We ran DFT (r2SCAN) on Cs4Sr3F10 (I4/mmm) and found that its m_e* is 0.56 m_0.
When strontium gallium molybdenum oxide (SrGaMoO₅) (C2/c, no. 15) is calculated with r2SCAN+U, the m_e* is 2.40 m_0.
When barium thulium iron oxide (BaTmFe₄O₇) (P2₁, no. 4) is calculated with r2SCAN+U, the m_e* is 19.00 m_0.
When AlKSiS₄ (I4̄, no. 82) is calculated with r2SCAN+rVV10, the m_e* is 2.30 m_0.
We ran DFT (r2SCAN) on La2BiInO7 (Imma) and found that its m_e* is 0.46 m_0.
We ran r2SCAN+rVV10 on C2H2KN9 (P21/c) and found that its m_e* is 33.00 m_0.
We ran r2SCAN+rVV10 on CaXe₄F₂₀As₂ (P2₁, no. 4) and found that its m_e* is 2.40 m_0.
When C14H12O2 (P-1) is calculated with r2SCAN+rVV10, the m_e* is 6.30 m_0.
We ran r2SCAN+U on MnFe3V2(PO4)6 (P1) and found that its m_e* is 13.00 m_0.
When Na3PO3Se (R3c) is calculated with DFT (r2SCAN), the m_e* is 0.39 m_0.
When BaSrMgP2 (Cmc21) is calculated with r2SCAN+rVV10, the m_e* is 0.40 m_0.
When hexagonal perovskite Nb₆CoBa₈O₂₄ is calculated with r2SCAN+U, the m_e* is 1.70 m_0.
When K3Li3MgBr8 (R-3m) is calculated with r2SCAN+rVV10, the m_e* is 0.39 m_0.
We ran r2SCAN+U+rVV10 on cesium potassium vanadium bromide (Cs₂KVBr₆) (Fm3̄m, no. 225) and found that its m_e* is 12.00 m_0.
We ran DFT (r2SCAN) on CsAgSe₂O₈ (C2/m, no. 12) and found that its m_e* is 2.60 m_0.
When sodium lanthanum uranium telluride (Na₃La₂UTe₆) (C2/m, no. 12) is calculated with r2SCAN+rVV10, the m_e* is 0.49 m_0.
We ran r2SCAN+rVV10 on cesium sodium lutetium iodide (Cs₂NaLuI₆) (Fm3̄m, no. 225) and found that its m_e* is 1.20 m_0.
When ZnMn₂(PO₄)₂·H₂O (P2₁/c, no. 14) is calculated with r2SCAN+U, the m_e* is 0.49 m_0.
We ran DFT (r2SCAN) on CdTeF₆ (R3̄, no. 148) and found that its m_e* is 0.88 m_0.
When barium palladium fluoride (Ba₂PdF₆) (Cmce, no. 64) is calculated with DFT (r2SCAN), the m_e* is 25.00 m_0.
We ran r2SCAN+rVV10 on GeSbSe (C2/m, no. 12) and found that its m_e* is 0.42 m_0.
We ran r2SCAN+U on Ti₅Cr₅La₈Ca₂O₃₀ (P1̄, no. 2) and found that its m_e* is 2.30 m_0.
When C₂₀H₁₁ClN₂O₃ (P1̄, no. 2) is calculated with r2SCAN+rVV10, the m_e* is 4.90 m_0.
When FeClF (P4₂/mmc, no. 131) is calculated with r2SCAN+U, the m_e* is 12.00 m_0.